Calculated properties

Calculations on Ca5Zn2Sn5 in Immm with r2SCAN meta-GGA yield a states at the Fermi level per eV per atom of its element (Ca 3d) of 0.16, a states at the Fermi level per eV per atom of its element (Zn 3d) of 0.007, a states at the Fermi level per eV per atom of its element (Sn 5s) of 0.048 and a states at the Fermi level per eV per atom of its element (Sn 5p) of 0.33.
With r2SCAN meta-GGA, we obtain for MgIrCuZn in Pmmm a states at the Fermi level per eV per atom of its element (Ir 5d) of 0.40, a states at the Fermi level per eV per atom of its element (Cu 3d) of 0.045 and a states at the Fermi level per eV per atom of its element (Zn 3d) of 0.008.
Calculations on La3Pt7Ga4 in C2/m with r2SCAN meta-GGA yield a states at the Fermi level per eV per atom of its element (La 5d) of 0.42, a states at the Fermi level per eV per atom of its element (La 4f) of 0.072, a states at the Fermi level per eV per atom of its element (Pt 5d) of 0.20, a states at the Fermi level per eV per atom of its element (Ga 4s) of 0.045 and a states at the Fermi level per eV per atom of its element (Ga 4p) of 0.37.
Calculations on Ca$_{3}$MnTa$_{3}$N$_{8}$ in R$\bar{3}$m with r2SCAN meta-GGA yield a states at the Fermi level per eV per atom of its element (Ca 3d) of 0.14, a states at the Fermi level per eV per atom of its element (Mn 3d) of 0.34, a states at the Fermi level per eV per atom of its element (Ta 5d) of 0.38 and a states at the Fermi level per eV per atom of its element (N 2p) of 0.066.
With r2SCAN meta-GGA, we obtain for YNiRhGe$_{2}$ in I$\bar{4}$m2 a states at the Fermi level per eV per atom of its element (Y 4d) of 0.59, a states at the Fermi level per eV per atom of its element (Ni 3d) of 0.56, a states at the Fermi level per eV per atom of its element (Rh 4d) of 0.61, a states at the Fermi level per eV per atom of its element (Ge 4s) of 0.032 and a states at the Fermi level per eV per atom of its element (Ge 4p) of 0.25.
Calculations on full-Heusler Co$_{2}$ZrGa in Fm$\bar{3}$m with r2SCAN meta-GGA yield a states at the Fermi level per eV per atom of its element (Co 3d) of 0.25, a states at the Fermi level per eV per atom of its element (Zr 4d) of 0.22, a states at the Fermi level per eV per atom of its element (Ga 4s) of 0.009 and a states at the Fermi level per eV per atom of its element (Ga 4p) of 0.17.
Calculations on SrCa$_{3}$Ir in C2/m with r2SCAN meta-GGA yield a states at the Fermi level per eV per atom of its element (Sr 4d) of 0.59, a states at the Fermi level per eV per atom of its element (Ca 3d) of 0.34 and a states at the Fermi level per eV per atom of its element (Ir 5d) of 0.19.
Calculations on Sc$_{4}$AuC$_{2}$ in Cmcm with r2SCAN meta-GGA yield a states at the Fermi level per eV per atom of its element (Sc 3d) of 0.60, a states at the Fermi level per eV per atom of its element (Au 5d) of 0.045 and a states at the Fermi level per eV per atom of its element (C 2p) of 0.14.